Li3SbSe4 in Pmn21, interstitial Ag | r²SCAN+rVV10 | lattice volume expansion due to a single silver interstitial 11.1 Å^3 | change in total cell magnetisation on addition of one silver atom 0.00 μB
Cd14GeTe16 in I-42m, interstitial Ag | r²SCAN+rVV10 | lattice volume expansion due to a single silver interstitial 17.9 Å^3 | change in total cell magnetisation on addition of one silver atom 0.00 μB
Cr6Lu3LaO24 in C2, interstitial Ag | DFT-r2SCAN | lattice volume expansion due to a single silver interstitial 3.0 Å^3 | change in total cell magnetisation on addition of one silver atom 0.83 μB
ordered ZrSe0.5S1.5 in Imm2, interstitial Ag | r²SCAN+rVV10 | lattice volume expansion due to a single silver interstitial 12.3 Å^3 | change in total cell magnetisation on addition of one silver atom 0.00 μB